6-cation-layer rutile (P42/mnm) TiO$_2$(110) slab in vacuum, p(2×1), clean surfaces, 1 substitutional Zn at Ti sites with 1 O vacancy per 38 Å² cell, dopants in the middle of the film; PBEsol on r2SCAN+rVV10 geometries (remark: not checked against measurements); solution energy (taking up wurtzite ZnO and giving off rutile TiO2): 1.503 eV per Zn; magnitude of the change on doping in the vacuum-level step: 0.29 eV
V_O–2H complex near the a-SiO$_2$/monolayer MoS$_2$ interface, in the amorphous SiO$_2$, 1.8 Å away from interface 1; r2SCAN+rVV10 (remark: one site in one model; one charge is only metastable; the passivant doesn't stay bonded at the defect; the same calculation in HSE06 missed its lab check); transition level above valence band of monolayer MoS2 (+2/0): -1.29 eV
OSG (SiCOH) with one methyl group per Si atom (modeled as Si$_{22}$C$_{22}$O$_{33}$H$_{66}$), one NO molecule, most stable location in one simulation box, center-to-nearest-atom distance in undisturbed glass: 2.64 Å, shortest contact: N···H 2.49 Å; rev-vdW-DF2 on r2SCAN+rVV10 geometries (remark: not checked against measurements; the glass is a bond-switching model; the search can miss sites where the gas takes an electron or reacts); solution energy (from the free gas, negative if bound): -0.23 eV
alpha-aluminium oxide, $\mathrm{Cl_{O}}$–$\mathrm{O_{i}}$, spin-1/2 center with charge 0 and roughly C1 symmetry; HSE06 (remark: this charge is never the stable one); net spin on all the Al atoms: -0.02 electrons; net spin on all the Cl atoms: 0.00 electrons; net spin on all the O atoms: 1.02 electrons
a-In–Ga–Zn–O with cation ratio In:Ga:Zn = 2:1:2, In atom (neighbours O at 2.11, 2.11, 2.12, 2.21 and 2.24 Å; nearest metal Ga at 2.97 Å; 4.84 Å from the defect) at an O vacancy with one H 3.3 Å away (charge 0; as H on metal; the missing O was bonded to 1 In, 1 Ga and 1 Zn; the metals nearest to the vacant site are In at 1.7 Å, Zn at 2.1 Å, In at 2.2 Å, Ga at 3.4 Å and In at 3.5 Å); HSE06 on r2SCAN geometries (remark: not checked against measurements; a learned potential made the glass; this method's Ga and In couplings were 30 to 70% too small in two measured radicals; the isotropic part lacks core polarization; this form is never the stable one in HSE06); isotropic ¹¹⁵In hyperfine coupling: 47.6 MHz; principal ¹¹⁵In hyperfine value (smallest in size): 45.3 MHz; principal ¹¹⁵In hyperfine value (middle in size): 45.7 MHz; principal ¹¹⁵In hyperfine value (largest in size): 51.7 MHz
a-In–Ga–Zn–O with cation ratio In:Ga:Zn = 5:1:6, In atom (bonded to 5 O; 2.30 Å from the defect) at an O vacancy holding one H (charge +1; as H on metal; the missing O was bonded to 1 In and 2 Zn; nearest metals Zn at 1.9 Å, Zn at 2.0 Å, In at 2.3 Å, Zn at 2.8 Å and Zn at 3.1 Å); r2SCAN (remark: not checked against measurements; a learned potential made the glass; includes a lasting rearrangement of the glass; without the cell's charged background, about 0.2 eV higher per unit of positive charge; with the core hole its sign may differ); initial-state In 1s binding-energy shift (relative to its element's mean in the defect-free film): -0.09 eV; initial-state In 1s binding-energy shift (relative to the same atom without the defect): 0.01 eV
the aqueous cleavage of the Si-Si bond of SiH(SiH3)2-SiH3 (a cluster model of silicon) by HF, 2 further explicit waters, etchant at 1 mol/L, direct path with no adduct; r2SCAN-D4/SMD//B3LYP-D4 (remark: this method missed its lab check); Gibbs energy barrier at 25 °C (largest rise from the reactants or any minimum reached first): 132.6 kJ/mol; log10 of the Eyring rate per bond in s⁻¹ (25 °C, 1 mol/L of etchant): -10.4
In+Gd co-substituted AlN in the zinc blende structure (cation site fractions: In 16.7%, Gd 16.7%), stress-free, Al$_{32}$In$_8$Gd$_8$N$_{48}$ SQS supercell, one configuration; HSE06 on r2SCAN+rVV10 geometries (remark: this method missed its lab check; 4f levels left out); calculated band gap (counting any defect levels): 3.29 eV
adsorbate-free zinc-blende ZnS(110) surface, etch step NF3(g) → F (on 1 Zn) + NF2 (on 1 S) (NF3 breaking its N-F bond), lateral cell area of 1.22 nm²; transition-state theory on ωB97M-V//r2SCAN+rVV10 (remark: not checked against measurements); log10 of the rate of crossing the barrier in s⁻¹ (from the gas at 1 Torr, per free site, 25 °C): -10.7; log10 of the rate of crossing the barrier in s⁻¹ (from the gas at 1 Torr, per free site, 250 °C): -5.3; log10 of the rate of crossing the barrier in s⁻¹ (from the gas at 1 Torr, per free site, 600 °C): -2.3; log10 of the rate constant of crossing the barrier in s⁻¹ (from the adsorbed state, 25 °C): -4.0; log10 of the rate constant of crossing the barrier in s⁻¹ (from the adsorbed state, 250 °C): 2.8; log10 of the rate constant of crossing the barrier in s⁻¹ (from the adsorbed state, 600 °C): 6.5
amorphous indium gallium oxide with an atomic In:Ga ratio of 1:2, O atom (bonded to 1 In and 3 Ga; 3.41 Å from the defect) at interstitial H (charge +1; as a hydroxyl; nearest metals Ga at 2.4 Å, Ga at 2.4 Å, Ga at 3.0 Å, Ga at 3.1 Å and In at 3.4 Å); LAK on r2SCAN geometries (remark: such values missed their lab check; a learned potential made the glass); quadrupole coupling C_Q of ¹⁷O: 3.68 MHz
amorphous In-Zn oxide (In:Zn = 1:1), O atom (bonded to 2 In and 2 Zn; 2.90 Å from the defect) at an O vacancy (charge 0; the missing O was bonded to 3 In and 1 Zn; nearest metals Zn at 1.6 Å, In at 2.0 Å, In at 2.0 Å, In at 2.9 Å and In at 3.1 Å); HSE06 on r2SCAN geometries (remark: such values missed their lab check; a learned potential made the glass); quadrupole coupling C_Q of ¹⁷O: 2.35 MHz
ZnEt2 adsorbed on hydroxylated monoclinic ZrO2(001), with 7.5 bridging OH per nm², molecular adsorbate, areal density 0.93 nm⁻²; rev-vdW-DF2//r2SCAN+rVV10 (remark: not checked against measurements); adsorption energy (negative if bound): -0.80 eV